Relaxed structures from a DFT study of H2 adsorbed on Al/Rh-terminated RhAl(110) precovered with 3.0 N(CH3)2 per nm²

They can include metastable forms and reference structures, such as a clean host or a free molecule. Learned potentials proposed many of the starting structures, and made any amorphous part.

A slab (Al32C6H20N3Rh32), relaxed in rev-vdW-DF2 with the first 32 atoms held:
93
Lattice="10.3569 0 0 -3.4523 9.7646 0 0 0 22.5" pbc="T T F"
Rh 0.863 1.221 6
Al 3.452 1.221 6
Rh 6.042 1.221 6
Al 8.631 1.221 6
Al 0 3.662 6
Rh 2.589 3.662 6
Al 5.178 3.662 6
Rh 7.768 3.662 6
Rh -0.863 6.103 6
Al 1.726 6.103 6
Rh 4.315 6.103 6
Al 6.905 6.103 6
Al -1.726 8.544 6
Rh 0.863 8.544 6
Al 3.452 8.544 6
Rh 6.042 8.544 6
Al 0 0 8.114
Rh 2.589 0 8.114
Al 5.178 0 8.114
Rh 7.768 0 8.114
Rh -0.863 2.441 8.114
Al 1.726 2.441 8.114
Rh 4.315 2.441 8.114
Al 6.905 2.441 8.114
Al -1.726 4.882 8.114
Rh 0.863 4.882 8.114
Al 3.452 4.882 8.114
Rh 6.042 4.882 8.114
Rh -2.589 7.324 8.114
Al 0 7.324 8.114
Rh 2.589 7.324 8.114
Al 5.179 7.324 8.114
Rh 0.902 1.19 10.18
Al 3.462 1.226 10.209
Rh 6.061 1.226 10.185
Al 8.626 1.224 10.228
Rh 7.771 3.645 10.201
Al 0.018 3.684 10.231
Rh 2.586 3.688 10.191
Al 5.175 3.66 10.229
Rh -0.862 6.094 10.199
Al 1.742 6.107 10.244
Rh 4.319 6.104 10.247
Al 6.893 6.096 10.24
Rh 6.018 8.531 10.215
Rh 0.825 8.561 10.195
Al 3.471 8.563 10.249
Al -1.745 8.508 10.261
Rh -0.776 2.446 12.197
Rh 4.295 2.416 12.197
Rh 6.061 4.818 12.232
Rh 2.586 7.395 12.22
Al 5.2 0.011 12.267
Rh 7.863 0.062 12.316
Al 1.74 2.457 12.267
Rh 0.881 4.984 12.335
Rh 7.766 7.204 12.321
Al -3.431 9.744 12.262
Al -1.669 4.839 12.358
Al -0.046 7.315 12.352
Rh -0.872 9.749 12.388
Al 6.837 2.436 12.574
Al 3.485 4.831 12.578
Al 5.162 7.405 12.617
H 2.236 0.33 14.018
H -0.523 9.46 14.028
N 2.301 4.928 14.149
N 7.334 1.424 14.162
N 6.366 7.238 14.165
H 9.279 2.322 14.317
H 6.069 5.113 14.318
H 2.49 7.06 14.324
H 5.395 0.661 14.61
H 2.287 2.845 14.596
H 6.517 9.304 14.617
C 6.369 5.991 14.941
C 2.259 6.163 14.946
C 8.466 1.913 14.96
C 6.351 0.887 15.109
C 2.119 3.817 15.089
C 6.615 8.324 15.11
H 7.369 5.771 15.36
H 1.262 6.32 15.398
H 1.103 3.821 15.526
H -2.729 8.256 15.548
H 8.905 1.111 15.581
H 8.141 2.729 15.639
H 3.269 9.728 15.591
H 3.011 6.127 15.761
H 5.644 6.051 15.78
H 6.13 1.631 15.902
H 2.857 3.885 15.914
H 5.875 8.3 15.937

A slab (Al32C6H20N3Rh32), relaxed in rev-vdW-DF2 with the first 32 atoms held:
93
Lattice="10.3569 0 0 -3.4523 9.7646 0 0 0 22.5" pbc="T T F"
Rh 0.863 1.221 6
Al 3.452 1.221 6
Rh 6.042 1.221 6
Al 8.631 1.221 6
Al 0 3.662 6
Rh 2.589 3.662 6
Al 5.178 3.662 6
Rh 7.768 3.662 6
Rh -0.863 6.103 6
Al 1.726 6.103 6
Rh 4.315 6.103 6
Al 6.905 6.103 6
Al -1.726 8.544 6
Rh 0.863 8.544 6
Al 3.452 8.544 6
Rh 6.042 8.544 6
Al 0 0 8.114
Rh 2.589 0 8.114
Al 5.178 0 8.114
Rh 7.768 0 8.114
Rh -0.863 2.441 8.114
Al 1.726 2.441 8.114
Rh 4.315 2.441 8.114
Al 6.905 2.441 8.114
Al -1.726 4.882 8.114
Rh 0.863 4.882 8.114
Al 3.452 4.882 8.114
Rh 6.042 4.882 8.114
Rh -2.589 7.324 8.114
Al 0 7.324 8.114
Rh 2.589 7.324 8.114
Al 5.179 7.324 8.114
Rh 0.886 1.218 10.21
Rh 6.056 1.196 10.21
Al 8.631 1.203 10.243
Rh 2.582 3.639 10.181
Al 0.001 3.653 10.232
Al 5.194 3.675 10.233
Rh 7.753 3.678 10.168
Rh -0.855 6.102 10.178
Al 1.721 6.091 10.213
Rh 4.345 6.097 10.203
Al 6.911 6.111 10.241
Rh 6.03 8.537 10.202
Al -1.698 8.566 10.249
Rh 0.854 8.565 10.213
Al 3.455 1.219 10.258
Al 3.452 8.54 10.251
Rh 9.495 2.428 12.216
Rh 4.378 2.465 12.203
Rh 0.87 4.852 12.245
Rh 2.594 7.25 12.191
Rh -2.52 7.339 12.213
Rh 2.709 0.026 12.347
Al 6.95 2.47 12.291
Al 3.427 4.832 12.286
Rh 6.178 4.898 12.319
Rh 4.356 9.647 12.325
Al 6.896 9.741 12.303
Al -1.65 4.855 12.385
Al 0.037 7.327 12.411
Al 5.24 0.021 12.598
Al 1.662 2.439 12.646
Al 5.159 7.254 12.59
N 6.434 0.011 14.164
N 2.154 1.318 14.169
N 5.632 6.151 14.15
H 4.069 2.261 14.331
H 7.514 7.177 14.313
H 2.707 7.665 14.381
H 0.21 0.559 14.621
H 6.585 2.104 14.588
H 3.738 5.282 14.621
C 6.796 6.592 14.936
C 3.315 1.739 14.965
C 2.982 8.557 14.986
C 1.178 0.759 15.111
C 6.728 1.123 15.074
C 4.712 5.501 15.089
H 3.815 0.873 15.435
H 7.77 1.075 15.438
H 7.349 5.736 15.364
H 3.978 8.374 15.43
H 5.133 4.551 15.467
H 1.234 5.086 15.649
H -1.905 9.581 15.555
H 3.005 2.445 15.763
H 6.474 7.256 15.765
H 2.242 8.642 15.809
H 0.976 1.48 15.929
H 6.051 1.098 15.951
H 4.512 6.159 15.958
H 1.411 5.151 16.38

A slab (Al32C6H20N3Rh32), relaxed in rev-vdW-DF2 with the first 32 atoms held:
93
Lattice="10.3569 0 0 -3.4523 9.7646 0 0 0 22.5" pbc="T T F"
Rh 0.863 1.221 6
Al 3.452 1.221 6
Rh 6.042 1.221 6
Al 8.631 1.221 6
Al 0 3.662 6
Rh 2.589 3.662 6
Al 5.178 3.662 6
Rh 7.768 3.662 6
Rh -0.863 6.103 6
Al 1.726 6.103 6
Rh 4.315 6.103 6
Al 6.905 6.103 6
Al -1.726 8.544 6
Rh 0.863 8.544 6
Al 3.452 8.544 6
Rh 6.042 8.544 6
Al 0 0 8.114
Rh 2.589 0 8.114
Al 5.178 0 8.114
Rh 7.768 0 8.114
Rh -0.863 2.441 8.114
Al 1.726 2.441 8.114
Rh 4.315 2.441 8.114
Al 6.905 2.441 8.114
Al -1.726 4.882 8.114
Rh 0.863 4.882 8.114
Al 3.452 4.882 8.114
Rh 6.042 4.882 8.114
Rh -2.589 7.324 8.114
Al 0 7.324 8.114
Rh 2.589 7.324 8.114
Al 5.179 7.324 8.114
Rh 0.86 1.237 10.208
Al 3.452 1.218 10.231
Rh 6.064 1.212 10.201
Rh 2.6 3.637 10.196
Al 5.179 3.649 10.237
Rh 7.787 3.664 10.206
Rh -0.865 6.095 10.229
Al 1.718 6.107 10.217
Rh 4.319 6.109 10.151
Al 6.907 6.098 10.223
Al -1.732 8.52 10.221
Rh 0.871 8.52 10.195
Al 3.458 8.541 10.227
Rh 6.005 8.572 10.204
Al 8.658 1.242 10.275
Al -0.004 3.665 10.253
Rh 0.94 4.879 12.196
Rh 6.04 4.877 12.217
Rh 2.643 7.323 12.222
Rh 7.745 7.291 12.217
Rh -0.852 9.71 12.186
Rh 4.35 2.331 12.308
Rh -0.757 2.454 12.33
Al 6.887 2.454 12.303
Al 3.505 4.891 12.258
Al 1.744 9.724 12.304
Al 0.042 0 12.371
Rh 7.784 0.007 12.392
Al 5.216 7.292 12.401
Al 1.784 2.458 12.594
Al 8.576 4.876 12.651
Al -0.036 7.283 12.7
H 7.385 0.29 14.021
H 4.694 9.508 14.033
N 2.998 2.452 14.147
N -1.306 3.729 14.174
H 2.755 0.338 14.361
H 0.655 4.554 14.363
H 2.212 7.508 14.496
H 7.066 3.08 14.618
H 3.117 4.546 14.568
N 0.109 7.375 14.558
H -1.959 7.321 14.92
C 3.026 1.229 14.964
C -0.104 4.014 14.969
C 8.05 3.201 15.105
C 3.275 3.569 15.056
C 1.379 7.439 15.237
H 0.356 3.081 15.342
H 4.03 1.05 15.393
H 4.317 3.54 15.421
H 8.362 2.225 15.52
C -1.009 7.437 15.472
H 2.299 1.306 15.799
H -0.351 4.652 15.839
H 2.596 3.534 15.931
H 7.898 3.908 15.945
H 1.581 6.534 15.85
H 1.453 8.318 15.914
H -1.048 8.409 16.009
H -0.955 6.65 16.253

A slab (Al32C6H20N3Rh32), relaxed in rev-vdW-DF2 with the first 32 atoms held:
93
Lattice="10.3569 0 0 -3.4523 9.7646 0 0 0 22.5" pbc="T T F"
Rh 0.863 1.221 6
Al 3.452 1.221 6
Rh 6.042 1.221 6
Al 8.631 1.221 6
Al 0 3.662 6
Rh 2.589 3.662 6
Al 5.178 3.662 6
Rh 7.768 3.662 6
Rh -0.863 6.103 6
Al 1.726 6.103 6
Rh 4.315 6.103 6
Al 6.905 6.103 6
Al -1.726 8.544 6
Rh 0.863 8.544 6
Al 3.452 8.544 6
Rh 6.042 8.544 6
Al 0 0 8.114
Rh 2.589 0 8.114
Al 5.178 0 8.114
Rh 7.768 0 8.114
Rh -0.863 2.441 8.114
Al 1.726 2.441 8.114
Rh 4.315 2.441 8.114
Al 6.905 2.441 8.114
Al -1.726 4.882 8.114
Rh 0.863 4.882 8.114
Al 3.452 4.882 8.114
Rh 6.042 4.882 8.114
Rh -2.589 7.324 8.114
Al 0 7.324 8.114
Rh 2.589 7.324 8.114
Al 5.179 7.324 8.114
Rh 0.842 1.229 10.168
Al 3.469 1.226 10.242
Rh 6.043 1.234 10.202
Al 8.625 1.213 10.241
Al -0.008 3.643 10.234
Rh 7.782 3.636 10.203
Rh 2.617 3.657 10.21
Rh -0.844 6.117 10.181
Rh 4.293 6.105 10.213
Al 6.914 6.112 10.213
Al -1.718 8.545 10.232
Rh 0.872 8.523 10.21
Al 3.441 8.51 10.249
Rh 6.044 8.536 10.178
Al 5.182 3.664 10.252
Al 1.728 6.1 10.258
Rh 2.6 0.002 12.216
Rh 0.862 4.815 12.203
Rh 6.112 4.903 12.191
Rh -2.559 7.327 12.245
Rh 4.323 9.695 12.213
Al 5.197 0.015 12.303
Rh 9.523 2.308 12.319
Al 1.713 2.389 12.29
Rh 4.439 2.44 12.325
Al -1.688 4.924 12.287
Rh 2.604 7.2 12.347
Al 5.187 7.287 12.414
Al -3.404 9.702 12.381
Al 6.963 2.483 12.59
Al 3.453 4.815 12.6
Al -0.02 7.385 12.648
N 8.158 2.405 14.152
N 3.854 3.688 14.164
N 1.206 7.293 14.169
H 7.822 0.288 14.312
H 0.952 5.173 14.33
H 5.753 4.646 14.389
H 1.932 2.842 14.584
H 8.348 4.481 14.627
H 1.276 9.378 14.624
C 8.131 1.161 14.936
C 5.003 4.088 14.99
C 1.193 6.058 14.963
C 2.904 3.036 15.071
C 8.465 3.487 15.092
C 1.415 8.398 15.112
H 9.12 0.926 15.368
H 3.297 2.07 15.434
H 5.505 3.207 15.43
H 2.175 5.873 15.435
H -0.856 3.405 15.47
H 2.431 8.364 15.545
H 7.394 1.24 15.763
H 4.676 4.753 15.817
H 0.423 6.116 15.761
H -1.993 9.499 15.763
H 2.698 3.681 15.95
H 0.677 8.346 15.936
H 7.778 3.455 15.962
H -2.042 9.68 16.493

A slab (Al32C6H20N3Rh32), relaxed in rev-vdW-DF2 with the first 32 atoms held:
93
Lattice="10.3569 0 0 -3.4523 9.7646 0 0 0 22.5" pbc="T T F"
Rh 0.863 1.221 6
Al 3.452 1.221 6
Rh 6.042 1.221 6
Al 8.631 1.221 6
Al 0 3.662 6
Rh 2.589 3.662 6
Al 5.178 3.662 6
Rh 7.768 3.662 6
Rh -0.863 6.103 6
Al 1.726 6.103 6
Rh 4.315 6.103 6
Al 6.905 6.103 6
Al -1.726 8.544 6
Rh 0.863 8.544 6
Al 3.452 8.544 6
Rh 6.042 8.544 6
Al 0 0 8.114
Rh 2.589 0 8.114
Al 5.178 0 8.114
Rh 7.768 0 8.114
Rh -0.863 2.441 8.114
Al 1.726 2.441 8.114
Rh 4.315 2.441 8.114
Al 6.905 2.441 8.114
Al -1.726 4.882 8.114
Rh 0.863 4.882 8.114
Al 3.452 4.882 8.114
Rh 6.042 4.882 8.114
Rh -2.589 7.324 8.114
Al 0 7.324 8.114
Rh 2.589 7.324 8.114
Al 5.179 7.324 8.114
Rh 0.841 1.222 10.212
Al 3.462 1.23 10.213
Rh 6.061 1.235 10.181
Al -0.012 3.628 10.249
Rh 7.777 3.641 10.21
Rh 2.593 3.655 10.178
Al 5.187 3.663 10.232
Rh -0.861 6.116 10.202
Al 1.721 6.095 10.241
Rh 4.295 6.111 10.168
Al 6.921 6.108 10.243
Rh 0.878 8.518 10.203
Al 3.445 8.525 10.234
Rh 6.07 8.539 10.21
Al 8.633 1.218 10.258
Al -1.722 8.546 10.252
Rh 2.66 0.02 12.191
Rh 4.346 2.445 12.245
Rh 0.872 4.813 12.212
Rh 6.054 4.885 12.216
Rh 4.314 9.698 12.203
Al 5.217 0.042 12.288
Rh 9.511 2.318 12.346
Al -1.706 4.898 12.302
Rh 2.619 7.191 12.319
Rh -2.465 7.323 12.325
Al 5.166 7.271 12.29
Al 1.736 2.405 12.407
Al 3.503 4.82 12.386
Al 0.059 7.365 12.59
Al 6.906 9.698 12.6
Al 6.885 2.503 12.65
N 8.114 2.413 14.168
N 1.254 7.287 14.151
N 7.309 8.572 14.164
H 7.863 0.293 14.331
H 0.919 5.169 14.31
H -1.151 9.534 14.388
H 8.185 4.499 14.621
H 5.385 7.733 14.585
H 1.441 9.362 14.628
C 1.23 6.041 14.934
C 8.104 1.179 14.965
C -1.898 8.973 14.99
C 8.321 3.519 15.11
C 6.357 7.924 15.072
C 1.56 8.369 15.093
H 9.087 0.996 15.436
H 2.221 5.805 15.361
H 6.748 6.956 15.435
H -1.393 8.092 15.426
H -1.022 3.484 15.548
H 2.596 8.288 15.469
H 7.334 1.235 15.762
H 2.053 2.804 15.818
H 0.497 6.119 15.764
H -2.226 9.635 15.818
H 7.578 3.47 15.931
H 0.874 8.334 15.963
H 6.155 8.569 15.95
H 1.756 2.897 16.505

A slab (Al32C6H20N3Rh32), relaxed in rev-vdW-DF2 with the first 32 atoms held:
93
Lattice="10.3569 0 0 -3.4523 9.7646 0 0 0 25" pbc="T T F"
Rh 0.863 1.221 6
Al 3.452 1.221 6
Rh 6.042 1.221 6
Al 8.631 1.221 6
Al 0 3.662 6
Rh 2.589 3.662 6
Al 5.178 3.662 6
Rh 7.768 3.662 6
Rh -0.863 6.103 6
Al 1.726 6.103 6
Rh 4.315 6.103 6
Al 6.905 6.103 6
Al -1.726 8.544 6
Rh 0.863 8.544 6
Al 3.452 8.544 6
Rh 6.042 8.544 6
Al 0 0 8.114
Rh 2.589 0 8.114
Al 5.178 0 8.114
Rh 7.768 0 8.114
Rh -0.863 2.441 8.114
Al 1.726 2.441 8.114
Rh 4.315 2.441 8.114
Al 6.905 2.441 8.114
Al -1.726 4.882 8.114
Rh 0.863 4.882 8.114
Al 3.452 4.882 8.114
Rh 6.042 4.882 8.114
Rh -2.589 7.324 8.114
Al 0 7.324 8.114
Rh 2.589 7.324 8.114
Al 5.179 7.324 8.114
Rh 0.883 1.235 10.182
Rh 6.02 1.222 10.214
Al 8.641 1.23 10.213
Rh 2.599 3.641 10.211
Al 5.167 3.629 10.248
Al 0.009 3.664 10.232
Rh 7.771 3.654 10.179
Rh -0.884 6.112 10.168
Al 1.743 6.109 10.242
Rh 4.318 6.116 10.202
Al 6.9 6.095 10.241
Al -1.733 8.525 10.233
Rh 0.891 8.539 10.211
Rh 6.057 8.519 10.203
Al 3.455 1.219 10.258
Al 3.457 8.546 10.251
Rh 7.84 0.02 12.191
Rh -0.832 2.445 12.244
Rh 6.051 4.812 12.212
Rh 0.875 4.886 12.216
Rh -0.864 9.697 12.203
Al 0.039 0.042 12.287
Rh 4.332 2.32 12.346
Al 3.472 4.899 12.303
Rh 7.798 7.191 12.32
Al -0.012 7.271 12.291
Rh 2.715 7.324 12.324
Al 6.915 2.406 12.411
Al -1.675 4.821 12.385
Al 1.707 2.501 12.644
Al 5.238 7.363 12.588
Al 1.727 9.7 12.595
N 2.932 2.412 14.166
N 6.432 7.291 14.152
N 2.136 8.579 14.162
H 2.692 0.291 14.326
H 6.108 5.173 14.313
H 4.034 9.538 14.373
H 2.991 4.497 14.622
H 0.214 7.741 14.591
H 6.611 9.367 14.626
C 6.407 6.048 14.938
C 2.929 1.177 14.961
C 3.286 8.986 14.982
C 3.131 3.517 15.11
C 1.189 7.93 15.074
C 6.735 8.374 15.091
H 3.914 0.999 15.429
H 7.396 5.82 15.375
H 1.58 6.963 15.435
H 3.79 8.109 15.43
H -2.585 8.298 15.468
H 4.144 3.486 15.552
H 2.162 1.229 15.759
H 5.665 6.124 15.76
H 2.96 9.659 15.802
H 2.386 3.462 15.929
H 6.049 8.338 15.961
H 0.99 8.576 15.953
H -0.326 1.679 17.223
H -0.192 0.971 17.435

A slab (Al32C6H20N3Rh32), relaxed in rev-vdW-DF2 with the first 32 atoms held:
93
Lattice="10.3569 0 0 -3.4523 9.7646 0 0 0 25" pbc="T T F"
Rh 0.863 1.221 6
Al 3.452 1.221 6
Rh 6.042 1.221 6
Al 8.631 1.221 6
Al 0 3.662 6
Rh 2.589 3.662 6
Al 5.178 3.662 6
Rh 7.768 3.662 6
Rh -0.863 6.103 6
Al 1.726 6.103 6
Rh 4.315 6.103 6
Al 6.905 6.103 6
Al -1.726 8.544 6
Rh 0.863 8.544 6
Al 3.452 8.544 6
Rh 6.042 8.544 6
Al 0 0 8.114
Rh 2.589 0 8.114
Al 5.178 0 8.114
Rh 7.768 0 8.114
Rh -0.863 2.441 8.114
Al 1.726 2.441 8.114
Rh 4.315 2.441 8.114
Al 6.905 2.441 8.114
Al -1.726 4.882 8.114
Rh 0.863 4.882 8.114
Al 3.452 4.882 8.114
Rh 6.042 4.882 8.114
Rh -2.589 7.324 8.114
Al 0 7.324 8.114
Rh 2.589 7.324 8.114
Al 5.179 7.324 8.114
Rh 0.866 1.211 10.179
Al 3.461 1.223 10.232
Rh 6.05 1.2 10.213
Al -0.004 3.653 10.243
Rh 2.57 3.67 10.168
Al 5.196 3.667 10.243
Rh 7.772 3.673 10.204
Rh -0.847 6.077 10.205
Al 1.72 6.083 10.235
Rh 4.344 6.098 10.212
Rh 6.02 8.544 10.214
Al -1.717 8.551 10.214
Rh 0.884 8.56 10.184
Al 8.62 1.186 10.25
Al 6.91 6.104 10.253
Al 3.456 8.542 10.26
Rh 2.622 0.004 12.243
Rh 4.329 2.445 12.218
Rh 9.505 2.37 12.217
Rh -2.518 7.339 12.196
Rh 2.587 7.257 12.205
Al 6.926 2.458 12.303
Rh 0.895 4.748 12.323
Al 3.441 4.831 12.291
Rh 6.167 4.88 12.328
Al 0.038 7.364 12.286
Al 1.777 2.381 12.384
Rh 4.332 9.641 12.351
Al 6.914 9.726 12.405
Al 5.162 0.061 12.645
Al -1.665 4.921 12.595
Al 5.178 7.258 12.601
N -0.469 4.855 14.156
N 5.584 6.133 14.163
N 2.925 9.738 14.171
H -0.78 2.735 14.318
H 2.691 7.617 14.332
H 7.488 7.083 14.374
H 6.456 2.058 14.621
H 3.661 5.296 14.588
H -0.293 6.932 14.626
C -0.489 3.613 14.944
C 6.733 6.54 14.983
C 2.911 8.505 14.968
C 6.578 1.079 15.115
C 4.632 5.492 15.076
C -0.168 5.941 15.095
H 0.5 3.391 15.385
H 7.23 5.663 15.438
H 5.022 4.53 15.452
H 0.866 5.867 15.475
H 3.887 8.333 15.458
H 7.585 1.038 15.569
H -1.233 3.686 15.764
H 6.411 7.22 15.798
H 2.128 8.555 15.751
H 5.822 1.038 15.923
H 4.426 6.146 15.946
H -0.856 5.908 15.963
H 2.953 1.144 17.227
H 3.605 1.058 17.588

A slab (Al32C6H18N3Rh32), relaxed in rev-vdW-DF2 with the first 32 atoms held:
91
Lattice="10.3569 0 0 -3.4523 9.7646 0 0 0 22.5" pbc="T T F"
Rh 0.863 1.221 6
Al 3.452 1.221 6
Rh 6.042 1.221 6
Al 8.631 1.221 6
Al 0 3.662 6
Rh 2.589 3.662 6
Al 5.178 3.662 6
Rh 7.768 3.662 6
Rh -0.863 6.103 6
Al 1.726 6.103 6
Rh 4.315 6.103 6
Al 6.905 6.103 6
Al -1.726 8.544 6
Rh 0.863 8.544 6
Al 3.452 8.544 6
Rh 6.042 8.544 6
Al 0 0 8.114
Rh 2.589 0 8.114
Al 5.178 0 8.114
Rh 7.768 0 8.114
Rh -0.863 2.441 8.114
Al 1.726 2.441 8.114
Rh 4.315 2.441 8.114
Al 6.905 2.441 8.114
Al -1.726 4.882 8.114
Rh 0.863 4.882 8.114
Al 3.452 4.882 8.114
Rh 6.042 4.882 8.114
Rh -2.589 7.324 8.114
Al 0 7.324 8.114
Rh 2.589 7.324 8.114
Al 5.179 7.324 8.114
Rh 0.865 1.216 10.152
Al 3.453 1.216 10.197
Rh 6.059 1.223 10.191
Al 8.624 1.222 10.231
Rh 7.772 3.642 10.206
Al 0.02 3.688 10.239
Rh 2.583 3.688 10.198
Al 5.17 3.652 10.232
Rh -0.86 6.103 10.204
Al 1.743 6.106 10.25
Al 6.897 6.098 10.246
Rh 0.861 8.535 10.168
Rh 6.023 8.532 10.22
Rh 4.319 6.103 10.254
Al -1.736 8.521 10.252
Al 3.473 8.566 10.256
Rh 2.588 0 12.226
Rh -0.779 2.446 12.207
Rh 4.281 2.397 12.197
Rh 6.059 4.808 12.229
Rh 2.592 7.393 12.23
Al 5.16 0.001 12.305
Rh 7.874 0.061 12.313
Al 1.743 2.421 12.306
Rh 0.875 4.995 12.333
Rh 7.774 7.204 12.332
Al -3.393 9.749 12.283
Al -1.668 4.844 12.355
Al -0.045 7.363 12.392
Al 6.806 2.412 12.587
Al 3.474 4.801 12.581
Al 5.175 7.407 12.608
N 2.292 4.936 14.15
N 7.351 1.405 14.164
N 6.381 7.234 14.155
H 9.274 2.368 14.289
H 6.078 5.106 14.299
H 2.534 7.073 14.296
H 2.224 2.86 14.642
H 6.559 9.296 14.626
H 5.444 0.583 14.658
C 8.487 1.92 14.94
C 6.378 5.983 14.926
C 2.277 6.186 14.926
C 6.407 0.832 15.131
C 2.081 3.847 15.111
C 6.643 8.312 15.111
H 7.375 5.761 15.35
H 1.284 6.376 15.372
H 8.967 1.128 15.54
H 1.065 3.888 15.544
H -2.7 8.231 15.541
H 8.153 2.719 15.635
H 3.366 9.68 15.593
H 3.027 6.146 15.742
H 5.647 6.042 15.759
H 6.189 1.562 15.937
H 2.818 3.916 15.937
H 5.903 8.286 15.938
